Ca2PdAu3Cd2 (space group P3m1) by PBEsol -> lowest Γ-point phonon frequency excluding acoustic modes (imaginary reported as negative) 49.19 1/cm
SnHg3S4 (space group P-43m) by BLYP -> lowest Γ-point phonon frequency excluding acoustic modes (imaginary reported as negative) 20.68 1/cm, birefringence (n_e − n_o) 0.000
MoPt4 (space group R-3m) by EAM (force field) -> lowest Γ-point phonon frequency excluding acoustic modes (imaginary reported as negative) 37.59 1/cm
Ni2In (space group Fd-3m) by PET-OMat-S (machine-learned potential) -> lowest Γ-point phonon frequency excluding acoustic modes (imaginary reported as negative) 70.45 1/cm
BaInAlF6 (space group P312) by PET-MAD-S 1.6 (machine-learned potential) -> lowest Γ-point phonon frequency excluding acoustic modes (imaginary reported as negative) 39.14 1/cm
MnCoZrSi2 (space group I-4m2) by PBEsol -> lowest Γ-point phonon frequency excluding acoustic modes (imaginary reported as negative) 155.7 1/cm
La2NiPtGa4Al8 (space group I4/mmm) by PBEsol -> lowest Γ-point phonon frequency excluding acoustic modes (imaginary reported as negative) 79.33 1/cm
cooperite (platinum(II) sulfide), +1.5% isotropic strain within the (001) plane by GFN1-xTB (tight binding) (remark: doubtful: it relaxed to a cell whose proportions differ from the given one's by over 8%) -> lowest Γ-point phonon frequency excluding acoustic modes (imaginary reported as negative) 76.62 1/cm
SrIn2CdCl6 (space group R3) by r2SCAN -> lowest Γ-point phonon frequency excluding acoustic modes (imaginary reported as negative) 28.41 1/cm
Fe6GaSi (space group R-3m) by PET-OMat-S (machine-learned potential) -> lowest Γ-point phonon frequency excluding acoustic modes (imaginary reported as negative) 133.0 1/cm
Y2ScBN4 (space group Pmmm) by PET-MAD-S 1.6 (machine-learned potential) -> lowest Γ-point phonon frequency excluding acoustic modes (imaginary reported as negative) -650.4 1/cm
V6CO2 (space group P-31m) by PET-MAD-S 1.6 (machine-learned potential) -> lowest Γ-point phonon frequency excluding acoustic modes (imaginary reported as negative) 101.1 1/cm
Ca6Sc2O (space group Fm-3m) by PBEsol -> lowest Γ-point phonon frequency excluding acoustic modes (imaginary reported as negative) 73.81 1/cm
Hf3RuC2N2 (space group R-3m) by PET-OMat-S (machine-learned potential) -> lowest Γ-point phonon frequency excluding acoustic modes (imaginary reported as negative) 83.53 1/cm
Ti3HfCN3 (space group P4/mmm) by PBEsol -> lowest Γ-point phonon frequency excluding acoustic modes (imaginary reported as negative) 201.3 1/cm
AgCu4Sn (space group F-43m) by r2SCAN -> lowest Γ-point phonon frequency excluding acoustic modes (imaginary reported as negative) 77.25 1/cm
orthorhombic SiSe2 (space group Ibam), +3% biaxial strain in the (001) plane by r²SCAN+D3(BJ) -> lowest Γ-point phonon frequency excluding acoustic modes (imaginary reported as negative) 41.76 1/cm
Y2MnS4 (space group Fd-3m) by PET-OMat-S (machine-learned potential) -> lowest Γ-point phonon frequency excluding acoustic modes (imaginary reported as negative) 53.33 1/cm
SiO2 (space group P42/mnm), on the lattice of GeO2 by PBEsol -> lowest Γ-point phonon frequency excluding acoustic modes (imaginary reported as negative) 217.6 1/cm, one-third of the trace of the high-frequency dielectric tensor 3.921, mean long-wavelength refractive index 1.980, birefringence (n_e − n_o) 0.063; vs lab value: unstrained SiO2 (amorphous): electronic permittivity 2.25; unstrained SiO2 (quartz (amethyst), P3121): size of the birefringence 0.009 (single crystal); unstrained SiO2 (quartz, P3121): refractive index 1.544 (optical frequencies)
PbReF6 (space group R-3m) by PBEsol -> lowest Γ-point phonon frequency excluding acoustic modes (imaginary reported as negative) -53.85 1/cm
Pt5Ni4Cu (space group P4/mmm) by EAM (force field) -> lowest Γ-point phonon frequency excluding acoustic modes (imaginary reported as negative) 40.93 1/cm
MgCuGaTe3 (space group Cm) by PBEsol -> lowest Γ-point phonon frequency excluding acoustic modes (imaginary reported as negative) 42.51 1/cm
LiO4Cl (space group P42/nmc) by MACE-MPA-0 (machine-learned potential) -> lowest Γ-point phonon frequency excluding acoustic modes (imaginary reported as negative) -49.44 1/cm
Au8AgIn2 (space group C2/m) by PET-OMAD-S (machine-learned potential) -> lowest Γ-point phonon frequency excluding acoustic modes (imaginary reported as negative) 38.03 1/cm
FeCo4Pt6Rh (space group Pmm2) by SevenNet-l3i5 (machine-learned potential) -> lowest Γ-point phonon frequency excluding acoustic modes (imaginary reported as negative) -45.22 1/cm
Nb2MoGe2 (space group P4/mbm) by HSE06 -> lowest Γ-point phonon frequency excluding acoustic modes (imaginary reported as negative) 93.86 1/cm
Ga4Al3P4As3 (space group R3m) by PET-OMAD-S (machine-learned potential) -> lowest Γ-point phonon frequency excluding acoustic modes (imaginary reported as negative) 37.74 1/cm
La2AgP2O (space group C2/m) by SevenNet-0 (machine-learned potential) -> lowest Γ-point phonon frequency excluding acoustic modes (imaginary reported as negative) 57.04 1/cm
CsKBi3 (space group Fmmm) by PBEsol -> lowest Γ-point phonon frequency excluding acoustic modes (imaginary reported as negative) 11.81 1/cm
K2CdCl2Br2 (space group I4/mmm) by PET-OMat-S (machine-learned potential) -> lowest Γ-point phonon frequency excluding acoustic modes (imaginary reported as negative) 25.38 1/cm
LaCuGe (space group P-6m2), +0.75% biaxial strain in the (0001) plane by PBEsol -> lowest Γ-point phonon frequency excluding acoustic modes (imaginary reported as negative) 101.6 1/cm
HfTiSe2Te2 (space group Cm) by rVV10 -> lowest Γ-point phonon frequency excluding acoustic modes (imaginary reported as negative) 66.20 1/cm